formula	space group	case	theory	elastic strain energy [meV/atom]	average in-plane stress (tensile positive) [GPa]
Be2Hg2SeTe3	P3m1, No. 156	(10-10) plane strained biaxially by +0.8%	DFT-r2SCAN	0.995	0.711